crystal	space group	case	method	result
IrRh₂Zn₃Zr₃	P6̄2m, hexagonal	-	DFT-PBEsol	C44 67.68 GPa; isotropic Poisson ratio (VRH) 0.380; polycrystalline longitudinal sound velocity 4.636 km/s; transverse sound velocity vt of the polycrystalline aggregate 2.040 km/s; elastic-constant Debye temperature TD 270.2 K
ZnPbAsSb	Cc	-	DFT-PBEsol	lowest zone-center optical phonon frequency (negative if imaginary) 37.73 1/cm
Ga2Se2S	Cm	-1.5% biaxial strain in the (100) plane	r²SCAN+D3(BJ)	maximum distance from S to its first-shell neighbors 2.573 Å; strain perpendicular to the (100) plane 1.030 %
In3BiO7	Cmcm	-	SevenNet-0 (machine-learned potential)	elastic-constant Debye temperature TD 352.2 K